First-principles data

a Si vacancy with 2 N in place of 2 C beside it near the interface of SiO2 on the polar faces of 4H-SiC, 3.2 Å into the 4H-SiC from interface 1, the Si face, (0001), of 4H-SiC against SiO2 / HISS (remark: one site in one model; the defect moves or rebonds away from this site; a broken-symmetry spin state; not checked against measurements) / passivation reaction energy (negative if exothermic) exchanging atoms with N2 molecules and graphite (Fermi level at mid-gap of 4H-SiC) -6.22 eV